[PBEsol+DMFT] TiCo₃Ni₅ [Imm2, orthorhombic]: largest persistent d-electron local moment in the paramagnet = 0.770 μ_B, maximum equal-time d-shell moment = 1.610 μ_B, quasiparticle mass enhancement = 2.079
[PBEsol+DMFT] YMn₂Ga₂C [P4/mmm, tetragonal], point defect Yᵢ×, 24 atoms/cell: largest persistent d-electron local moment in the paramagnet = 1.332 μ_B, maximum equal-time d-shell moment = 2.349 μ_B
[PBEsol+DMFT] delafossite silver aluminate [R3̄m, rhombohedral], point defect Cu_Al, 1 out of 7: largest persistent d-electron local moment in the paramagnet = 0.731 μ_B, maximum equal-time d-shell moment = 0.932 μ_B
[PBEsol+DMFT] K₂PdF₃Cl [Amm2, orthorhombic], point defect In_Pd, 1 out of 4: largest persistent d-electron local moment in the paramagnet = 1.765 μ_B, maximum equal-time d-shell moment = 1.824 μ_B
[PBEsol+DMFT] NbCo₄Cu [F4̄3m, cubic], point defect Ir_Co, 1 out of 16: largest persistent d-electron local moment in the paramagnet = 0.472 μ_B, maximum equal-time d-shell moment = 1.757 μ_B
[PBEsol+DMFT] Ti₅S₄(110) slab [I4/m, tetragonal], 6.6 Å thick layer: largest persistent d-electron local moment in the paramagnet = 0.154 μ_B, maximum equal-time d-shell moment = 1.643 μ_B, quasiparticle mass enhancement = 1.235
[PBEsol+DMFT] SrNi₄SbAs₂ [P4/mmm, tetragonal], point defect Ni_As×, 32 atoms/cell: largest persistent d-electron local moment in the paramagnet = 0.154 μ_B, maximum equal-time d-shell moment = 1.003 μ_B
[PBEsol+DMFT] Ti5Te4 [I4/m], Co substituting for Ti (12-fold site), 20% Co: largest persistent d-electron local moment in the paramagnet = 1.099 μ_B, maximum equal-time d-shell moment = 1.688 μ_B
[PBEsol+DMFT] Ru₂BiO₆ [P3̄1m, trigonal]: largest persistent d-electron local moment in the paramagnet = 1.501 μ_B, maximum equal-time d-shell moment = 2.060 μ_B, quasiparticle mass enhancement = 3.183
[PBEsol+DMFT] Hg2CuTi-type Mn₂CoGa: largest persistent d-electron local moment in the paramagnet = 2.589 μ_B, maximum equal-time d-shell moment = 2.985 μ_B
[PBEsol+DMFT] ScMnSi [P4/nmm, tetragonal]: largest persistent d-electron local moment in the paramagnet = 1.852 μ_B, maximum equal-time d-shell moment = 2.557 μ_B
[PBEsol+DMFT] MnFe₂Ni [I4/mmm, tetragonal]: largest persistent d-electron local moment in the paramagnet = 1.588 μ_B, maximum equal-time d-shell moment = 2.546 μ_B, quasiparticle mass enhancement = 2.893